Simulation summary

VNbCN (P3m1) was studied in SevenNet-0 (machine-learned potential), where its elastic constant C44 equals 70.78 GPa.
Within LDA, a thin film exposing the (0001) face of nickel (thickness ~8 Å, Fe replacing the outermost Ni atoms) is found to have a calculated band gap of 0.0 eV.
Within MACE-MPA-0 (machine-learned potential), the ilmenite-type lithium niobate(10-11) surface (R-3) (17.3 Å thick layer) is found to have a surface energy of 0.7 J/m2.
Within PET-OMAD-S+D3(BJ) (machine-learned potential), Ga5P2As3 (Imm2) is found to have a shear modulus (Hill average) of 40.03 GPa, a Young's modulus (Hill average) of 101.9 GPa, a Poisson's ratio (Hill average) of 0.273, a Vickers hardness (empirical estimate) of 6.044 GPa, a longitudinal speed of sound in a polycrystal of 5.042 km/s and a transverse speed of sound in a polycrystal of 2.820 km/s.
Within PBEsol, Si3GeC2 (P2_1) (remark: doubtful: the cell and its end members may not have kept one structure) is found to have an energy of mixing from SiGe and SiC in the Cmc21 structure of -60.29 meV/atom.
Within r2SCAN, a sheet of Pt4S4TeSe3 (remark: doubtful) is found to have an electron affinity of 5.1 eV.
SiGeO4 (P21) was studied in PBEsol, where its calculated band gap equals 4.0 eV.
Within PBEsol, the (001) surface of Hf2NbN3 (Immm) (14.2 Å film) is found to have a density of states within about 0.2 eV of the Fermi level of 0.439 states/eV per atom.
Within HSE06, substitutional N on the S site (next to 3 V) in ScVS2Se2 (P3m1) (site fraction 1/8) is found to have a net spin moment of the cell of 4.639 μB and a largest spin moment on one atom of 1.063 μB.
A (110)-oriented surface of HfZrC2 (hafnium zirconium carbide) (P4/mmm) (9.3 Å thick layer) was studied in r2SCAN, where its density of states within about 0.2 eV of the Fermi level equals 0.132 states/eV per atom.
Within PBE+D3(BJ), α-gallium oxide (R-3c) is found to have a calculated band gap of 2.7 eV. Experimentally, it has a band gap of 5.1 eV (α, corundum).
Within MACE-MPA-0 (machine-learned potential), Pb4HfTiSn2O12 (I4mm) is found to have a volume of 14 Å³/atom.
An ultrathin sheet of alpha-magnesium chloride (layer count 1) was studied in r2SCAN+D4, where its ionization energy equals 8.6 eV.
Within HSE06@PBE, a (110) film of InSb (about 12 Å thick, with As for the outermost Sb) is found to have an electron affinity of 4.0 eV.
A (100)-oriented surface of MgCoO2 (magnesium cobalt oxide) (Pmn2_1) (4.9 Å thick layer) was studied in r2SCAN (remark: not the ground state), where its electron affinity equals 3.2 eV.
Within PBEsol, Al5GaN6 (P31m) is found to have a static dielectric constant of 9.
Within LDA, neutral antisite Y on the Sc sublattice (site 1 of 3) in YSc3AlN5 (yttrium scandium aluminum nitride) (Cm) (periodic cell with 30 atoms) is found to have a calculated gap between filled and empty levels of 0.114 eV.
Within PBE, the B20 cobalt monosilicide(001) surface (6.6 Å thick layer) is found to have a surface energy of 1.9 J/m2.
Within r2SCAN, niobium pentoxide (Cm) is found to have a mean distance from Nb to its 5 nearest neighbours of 1.976 Å.
Within PBEsol, the (11-20) surface of Al2PAs (R3m) (9.9 Å film) is found to have a calculated band gap of 0.8 eV.
GaAl4As5 (Imm2) was studied in PBEsol, where its lattice constant a equals 4.025 Å, its lattice constant b equals 20.10 Å, its lattice constant c equals 5.680 Å, its density equals 3.990 g/cm³, its mean distance to the nearest neighbour equals 2.461 Å and its shortest distance between two atoms equals 2.459 Å.
Within PBEsol, the alpha-thorium disilicide(110) surface (4.3 Å thick layer) is found to have a work function of 3.7 eV.
Within r2SCAN, In3Ga5As8 (indium gallium arsenide) (Cm) is found to have a formation energy of -0.4 eV/atom.
Within MACE-MPA-0+D3(BJ) (machine-learned potential), a sheet of Bi3AsSe6 (Cm) (2 layers) is found to have a cleavage energy of 0.3 J/m2.
the barium zinc fluoride(010) surface (Cmc2_1) (14.6 Å thick layer) was studied in PBEsol, where its surface energy equals 0.3 J/m2.
Within r2SCAN, the Mg3STe2(11-20) surface (P3m1) (10.9 Å thick layer) is found to have an electron affinity of 3.1 eV.
Within AM05, a neutral Mn vacancy in Sc2MnSe4 (Fd-3m) (28-atom cell) is found to have a net spin moment of the cell of 13 μB and a largest spin moment on one atom of 4.199 μB.
alpha-germanium nitride was studied in HSE06@PBE, where its calculated widest gap near the Fermi level equals 3.684 eV and its calculated gap between filled and empty levels equals 3.684 eV.
Within PBE, the Ti4CN(100) surface (Cmmm) (3.5 Å thick layer) is found to have a density of states within about 0.2 eV of the Fermi level of 1.040 states/eV per atom.
PbSnI6 (lead tin iodide) (R3) was studied in r2SCAN+D3(BJ), where its calculated smallest direct gap equals 1.044 eV.
Within r2SCAN, Nb substituting for Hf (site 2 of 2) in Hf2MoWO10 (Cm) (1 in 4) is found to have a lattice constant b of 7.556 Å, a lattice constant c of 7.120 Å, a mean distance from the doped site to its 6 nearest neighbours of 2.011 Å and a change in volume per atom of -0.485 %.
A neutral Zr vacancy (11-fold site) in B82-Zr2Al (P63/mmc) (36-atom cell, Zr-rich) was studied in PBEsol, where its formation energy equals 2.7 eV.